First-principles data

crystal  symmetry  theory  result
monoclinic CrNi8Ir2  #12  r2SCAN meta-GGA  avg. Bader charge (Cr) 0.87 e; avg. Bader charge (Ni) -0.01 e; avg. Bader charge (Ir) -0.39 e
hexagonal InHf4N3  #194  r2SCAN meta-GGA  avg. Bader charge (In) -0.83 e; avg. Bader charge (Hf) 1.71 e; avg. Bader charge (N) -2.00 e
orthorhombic Rb2CuTaTe4  #70  r²SCAN+rVV10  avg. Bader charge (Rb) 0.81 e; avg. Bader charge (Cu) 0.14 e; avg. Bader charge (Ta) 1.42 e; avg. Bader charge (Te) -0.79 e
tetragonal Y2InSn2  #127  r2SCAN meta-GGA  avg. Bader charge (Y) 1.56 e; avg. Bader charge (In) -0.45 e; avg. Bader charge (Sn) -1.33 e
cubic VFeCoSn  #216  r2SCAN meta-GGA  avg. Bader charge (V) 0.96 e; avg. Bader charge (Fe) -0.39 e; avg. Bader charge (Co) -0.52 e; avg. Bader charge (Sn) -0.04 e
orthorhombic YPdAg  #63  r2SCAN meta-GGA  avg. Bader charge (Y) 1.72 e; avg. Bader charge (Pd) -1.26 e; avg. Bader charge (Ag) -0.46 e
rhombohedral BiMgSc2O6  #146  r2SCAN meta-GGA  avg. Bader charge (Bi) 2.12 e; avg. Bader charge (Mg) 1.76 e; avg. Bader charge (Sc) 2.10 e; avg. Bader charge (O) -1.35 e
Pd6AuBi2  C2/m  r2SCAN meta-GGA  avg. Bader charge (Pd) -0.17 e; avg. Bader charge (Au) -0.30 e; avg. Bader charge (Bi) 0.67 e